{"compound": "TiIn", "space_group": "P4/mmm", "system": "(101) surface", "method": "PET-MAD", "adsorption energy of intact H2O from a machine-learned potential, with geometries optimized by the same potential [eV]": -0.81}
{"compound": "(100) Ti3AlN surface", "space_group": "Pm-3m", "method": "PET-MAD", "adsorption energy of intact H2O from a machine-learned potential, with geometries optimized by the same potential [eV]": -0.92}
{"compound": "Fe2P-type Pt2Ge", "space_group": "P-62m", "system": "(11-21) surface", "method": "PET-MAD", "adsorption energy of intact H2O from a machine-learned potential, with geometries optimized by the same potential [eV]": -0.18}
{"compound": "(100) rock-salt TiN surface", "method": "PET-MAD", "adsorption energy of intact H2O from a machine-learned potential, with geometries optimized by the same potential [eV]": -0.59}
{"compound": "(10-11) Chevrel Mo3Se4 surface", "method": "PET-MAD", "adsorption energy of intact H2O from a machine-learned potential, with geometries optimized by the same potential [eV]": -0.84}
{"compound": "Pd", "space_group": "Fm-3m", "system": "(111) surface", "method": "PET-MAD", "adsorption energy of intact H2O from a machine-learned potential, with geometries optimized by the same potential [eV]": -0.49}
{"compound": "(150) TbCuSi2 surface", "space_group": "Cmcm", "method": "PET-MAD", "adsorption energy of intact H2O from a machine-learned potential, with geometries optimized by the same potential [eV]": -0.87}
{"compound": "(201) Ti4N surface", "space_group": "Cmmm", "method": "PET-MAD", "adsorption energy of intact H2O from a machine-learned potential, with geometries optimized by the same potential [eV]": -0.92}
{"compound": "(100) Ti3GaN surface", "space_group": "Pm-3m", "method": "PET-MAD", "adsorption energy of intact H2O from a machine-learned potential, with geometries optimized by the same potential [eV]": -0.97}
{"compound": "(100) rock-salt ScN surface", "space_group": "Fm-3m", "method": "PET-MAD", "adsorption energy of intact H2O from a machine-learned potential, with geometries optimized by the same potential [eV]": -0.76}
{"compound": "(131) ZrTi5N6 surface", "space_group": "C2/m", "method": "PET-MAD", "adsorption energy of intact H2O from a machine-learned potential, with geometries optimized by the same potential [eV]": -0.79}
{"compound": "Fe3NiP2", "space_group": "Pmc21", "system": "(010) surface", "method": "PET-MAD", "adsorption energy of intact H2O from a machine-learned potential, with geometries optimized by the same potential [eV]": -0.75}
{"compound": "Er2MgCu2", "space_group": "P4/mbm", "system": "(201) surface", "method": "PET-MAD", "adsorption energy of intact H2O from a machine-learned potential, with geometries optimized by the same potential [eV]": -0.91}
{"compound": "VWAsP", "space_group": "Pmn21", "system": "(101) surface", "method": "PET-MAD", "adsorption energy of intact H2O from a machine-learned potential, with geometries optimized by the same potential [eV]": -0.86}
{"compound": "(001) TiTa3B4 surface", "space_group": "Pmm2", "method": "PET-MAD", "adsorption energy of intact H2O from a machine-learned potential, with geometries optimized by the same potential [eV]": -0.95}
{"compound": "PdSbTe", "space_group": "P213", "system": "(100) surface", "method": "PET-MAD", "adsorption energy of intact H2O from a machine-learned potential, with geometries optimized by the same potential [eV]": -0.20}